Simulation summary

When orthorhombic CuScSnTe3 (space group Pnma) is calculated with r2SCAN+rVV10, the ⟨V_Bader⟩(Cu) is 15.2 Å3, the ⟨V_Bader⟩(Sc) is 11.9 Å3, the ⟨V_Bader⟩(Sn) is 24.7 Å3 and the ⟨V_Bader⟩(Te) is 35.6 Å3.

When SrCoC (space group P21/c) is calculated with r2SCAN meta-GGA, the ⟨V_Bader⟩(Sr) is 18.6 Å3, the ⟨V_Bader⟩(Co) is 15.2 Å3 and the ⟨V_Bader⟩(C) is 14.2 Å3.

When hexagonal AlNi3Ta2 (space group P6_3/mmc) is calculated with r2SCAN meta-GGA, the ⟨V_Bader⟩(Ta) is 15.3 Å3, the ⟨V_Bader⟩(Ni) is 14.2 Å3 and the ⟨V_Bader⟩(Al) is 6.2 Å3.

When tetragonal Ag3Ba2Ga4In (space group P-4m2) is calculated with r2SCAN meta-GGA, the ⟨V_Bader⟩(Ba) is 26.9 Å3, the ⟨V_Bader⟩(Ag) is 24.6 Å3, the ⟨V_Bader⟩(In) is 25.3 Å3 and the ⟨V_Bader⟩(Ga) is 21.7 Å3.

When monoclinic Co2Ga2La2N (space group C2/m) is calculated with r2SCAN meta-GGA, the ⟨V_Bader⟩(La) is 22.1 Å3, the ⟨V_Bader⟩(Co) is 15.1 Å3, the ⟨V_Bader⟩(Ga) is 21.3 Å3 and the ⟨V_Bader⟩(N) is 12.5 Å3.

When RaVSeS2 (space group Amm2) is calculated with r2SCAN+rVV10, the ⟨V_Bader⟩(Ra) is 29.4 Å3, the ⟨V_Bader⟩(V) is 9.1 Å3, the ⟨V_Bader⟩(Se) is 28.6 Å3 and the ⟨V_Bader⟩(S) is 26.2 Å3.

We ran r2SCAN+rVV10 on orthorhombic BaK4S8V2 (space group Ibam) and found that its ⟨V_Bader⟩(K) is 21.5 Å3, its ⟨V_Bader⟩(Ba) is 26.1 Å3, its ⟨V_Bader⟩(V) is 9.6 Å3 and its ⟨V_Bader⟩(S) is 33.8 Å3.

We ran r2SCAN meta-GGA on Na3Sr2TaS6 (space group C2/m) and found that its ⟨V_Bader⟩(Na) is 9.8 Å3, its ⟨V_Bader⟩(Sr) is 18.3 Å3, its ⟨V_Bader⟩(Ta) is 12.3 Å3 and its ⟨V_Bader⟩(S) is 33.9 Å3.

We ran r2SCAN meta-GGA on Sr3SnRuO7 (space group I4mm) and found that its ⟨V_Bader⟩(Sr) is 16.6 Å3, its ⟨V_Bader⟩(Sn) is 8.9 Å3, its ⟨V_Bader⟩(Ru) is 10.4 Å3 and its ⟨V_Bader⟩(O) is 13.6 Å3.

We ran r2SCAN meta-GGA on orthorhombic Pt5Y3 (space group Cmmm) and found that its ⟨V_Bader⟩(Y) is 13.3 Å3 and its ⟨V_Bader⟩(Pt) is 23.1 Å3.

We ran r2SCAN meta-GGA on orthorhombic B2Fe5Zn2 (space group Cmce) and found that its ⟨V_Bader⟩(Fe) is 10.6 Å3, its ⟨V_Bader⟩(Zn) is 13.9 Å3 and its ⟨V_Bader⟩(B) is 7.8 Å3.

When orthorhombic ordered Ta0.5Nb0.5Au (space group Cmm2) is calculated with r2SCAN meta-GGA, the ⟨V_Bader⟩(Ta) is 16.7 Å3, the ⟨V_Bader⟩(Nb) is 15.8 Å3 and the ⟨V_Bader⟩(Au) is 19.0 Å3.

When Mg2RuGa3 (space group Cmcm) is calculated with r2SCAN meta-GGA, the ⟨V_Bader⟩(Mg) is 6.3 Å3, the ⟨V_Bader⟩(Ru) is 24.9 Å3 and the ⟨V_Bader⟩(Ga) is 20.1 Å3.

When orthorhombic Ba2PtS3 (space group Immm) is calculated with r2SCAN+rVV10, the ⟨V_Bader⟩(Ba) is 26.2 Å3, the ⟨V_Bader⟩(Pt) is 24.4 Å3 and the ⟨V_Bader⟩(S) is 27.7 Å3.

When orthorhombic Nb2Ni4O9 (space group Pbcn) is calculated with r2SCAN+U, the ⟨V_Bader⟩(Ni) is 8.6 Å3, the ⟨V_Bader⟩(Nb) is 9.3 Å3 and the ⟨V_Bader⟩(O) is 11.8 Å3.

We ran r2SCAN meta-GGA on hexagonal Ga3Ge2La3Pd (space group P-62m) and found that its ⟨V_Bader⟩(La) is 22.8 Å3, its ⟨V_Bader⟩(Pd) is 22.1 Å3, its ⟨V_Bader⟩(Ga) is 20.4 Å3 and its ⟨V_Bader⟩(Ge) is 26.8 Å3.

We ran r2SCAN meta-GGA on monoclinic Ca3Si4Sr2 (space group P2_1/c) and found that its ⟨V_Bader⟩(Sr) is 21.6 Å3, its ⟨V_Bader⟩(Ca) is 15.4 Å3 and its ⟨V_Bader⟩(Si) is 39.2 Å3.

We ran r2SCAN meta-GGA on tetragonal CaGa2Mg6 (space group P4/mmm) and found that its ⟨V_Bader⟩(Ca) is 16.0 Å3, its ⟨V_Bader⟩(Mg) is 17.2 Å3 and its ⟨V_Bader⟩(Ga) is 42.6 Å3.

We ran r2SCAN meta-GGA on orthorhombic IrRuW2 (space group Pmma) and found that its ⟨V_Bader⟩(W) is 13.6 Å3, its ⟨V_Bader⟩(Ru) is 15.1 Å3 and its ⟨V_Bader⟩(Ir) is 17.0 Å3.

We ran r2SCAN meta-GGA on ZnAl2B28 (space group P1) and found that its ⟨V_Bader⟩(Zn) is 11.2 Å3, its ⟨V_Bader⟩(Al) is 4.1 Å3 and its ⟨V_Bader⟩(B) is 8.0 Å3.

We ran r2SCAN+rVV10 on monoclinic AgRbTe3V (space group P2_1/m) and found that its ⟨V_Bader⟩(Rb) is 28.3 Å3, its ⟨V_Bader⟩(Ag) is 20.7 Å3, its ⟨V_Bader⟩(V) is 11.9 Å3 and its ⟨V_Bader⟩(Te) is 38.9 Å3.

We ran r2SCAN+rVV10 on tetragonal SeSn (space group I4mm) and found that its ⟨V_Bader⟩(Sn) is 23.7 Å3 and its ⟨V_Bader⟩(Se) is 30.1 Å3.

We ran r2SCAN meta-GGA on MgPd14Sn (space group P4/mmm) and found that its ⟨V_Bader⟩(Mg) is 5.3 Å3, its ⟨V_Bader⟩(Pd) is 16.0 Å3 and its ⟨V_Bader⟩(Sn) is 14.7 Å3.

When orthorhombic Nb5Ti (space group Cmmm) is calculated with r2SCAN meta-GGA, the ⟨V_Bader⟩(Ti) is 12.1 Å3 and the ⟨V_Bader⟩(Nb) is 19.0 Å3.